* amorphous SiO₂ surface with OH at an areal density of 4.1 nm⁻², C atom (in C3H10N, which has no bond to the surface; bonded to 3 H and N; one of 3 alike) of reacted NMe3 (turned into C3H10N (with H from the slab, with no bond to the surface)), coverage = 0.69/nm2: PBEsol ΔSCF on r2SCAN+rVV10 geometries (remark: not checked against measurements; one small patch, and a learned potential made the glass; the surface is metastable, as it has a lower form; other products may be lower) core-level C 1s binding-energy shift (relative to C bonded to 3 H and N in gaseous NMe3) 0.87 eV